First-principles data

Calculations on PtCoO2 (0001) [R-3m]/SrSiO3 (10-1) [C2/c] with r²SCAN+rVV10 yield a shortest distance across the interface of 1.96 angstrom and an interface dipole potential step ΔV of 1.30 eV.